DFT results

At the MACE-MPA-0 (machine-learned potential) level, a Pt2Ga3(0001) slab (space group P-3m1, No. 164) (10.4 Å film) shows an E_surf of 0.92 J m-2. At the DFT (LDA) level, a freestanding sheet of TiZrPTe2 (space group R3m, No. 160) (2 layers) shows a cleaving energy of 0.29 J m-2. According to DFT-PBE, an Al atom occupying a Zn lattice site in ordered ZnS0.5Se0.5 (space group P-4m2, No. 115) (under +0.5% of biaxial strain in the (001) plane, 6.25% Al) has a lattice parameter along the a axis of 3.974 Å, a length of lattice vector c of 5.621 Å, a ⟨d⟩ from the doped site to its 4 NNs of 2.380 Å and a per-atom volume change ΔV/V_0 of 1.165 %. At the DFT-PBEsol level, a neutral Mg vacancy in beta-Mg2Si (24-atom cell, Si-rich) (remark: doubtful) shows a formation energy of 1.67 eV.